We ran r2SCAN on Be (P63/mmc) and found that its lowest zone-center optical phonon frequency (negative if imaginary) is 477.8 cm^-1. We ran PBEsol on Th2Ag (I4/mcm) and found that its lowest zone-center optical phonon frequency (negative if imaginary) is 58.93 cm^-1. When CoPt2NiSi4 (Pm) is calculated with MACE-MPA-0 (machine-learned potential), the lowest zone-center optical phonon frequency (negative if imaginary) is 67.81 cm^-1. When ordered CdSe0.5Te0.5 (P3m1) (-1.5% equibiaxial strain in (11-20), other strain components zero) is calculated with PET-MAD-S 1.6 (machine-learned potential), the lowest zone-center optical phonon frequency (negative if imaginary) is 26.08 cm^-1. We ran PBEsol on KLiTa2O6 (R3) and found that its lowest zone-center optical phonon frequency (negative if imaginary) is 82.16 cm^-1, its orientationally averaged electronic relative permittivity ε_r,∞ is 3.448, its n_∞ (orientational average) is 1.857 and its optical birefringence (extraordinary minus ordinary) is -0.395. We ran PET-OMAD-S (machine-learned potential) on Y6InAlN8 (C2/m) ([100] axis strained uniaxially by -0.75%) and found that its lowest zone-center optical phonon frequency (negative if imaginary) is -63.16 cm^-1. We ran SevenNet-l3i5 (machine-learned potential) on FeIr2Ni (P4/mmm) (remark: not the ground state) and found that its lowest zone-center optical phonon frequency (negative if imaginary) is 84.50 cm^-1. We ran PBE+D4 on ordered Hg0.5Zn0.5Te (R3m) and found that its lowest zone-center optical phonon frequency (negative if imaginary) is 44.44 cm^-1.